Simulation summary

We ran HSE06@PBE on Ge2N2O in Cmc21 and found that its theoretical bandgap is 3.84 eV. We ran GFN1-xTB (tight binding) on InAl3As3P in Cm and found that its highest Γ-point phonon frequency of the simulation cell is 425.3 1/cm. When a sheet of Fe2SSe in P4mm (3 layers) is calculated with PBE+D3(BJ) (remark: doubtful), the cleaving energy is 0.54 J/m^2. When a neutral vacant Zn site (Va_Zn) in zinc germanium nitride in P3m1 (simulation box of 36 atoms) is calculated with PBEsol, the average outward displacement of the defect's nearest neighbors is 0.043 angstrom and the largest host-atom relaxation distance is 0.096 angstrom. We ran WC on the (110) surface of CaBa in Pm-3m (13.1 Å thin film) and found that its theoretical bandgap is 0.00 eV. When a (110) thin film of AlScN2 (~8 Å thick ({100} of the parent cubic lattice), outermost Sc replaced by Lu) is calculated with RPBE, the valence band maximum below the vacuum level is 2.15 eV. We ran PBE on a P substitutional on Se (P_Se) (site 1 of 2) in Li2NaKSe2 in P4mm (12.5% P-doped, under +1% (001) epitaxial strain) and found that its net spin magnetisation per cell is 1 Bohr magnetons and its max. atomic spin moment m_s is 0.402 Bohr magnetons. We ran HSE06 on the (010) surface of Hg2CdMg2S2Te3 in Cm (8.7 Å thin film) and found that its electron affinity is 3.64 eV.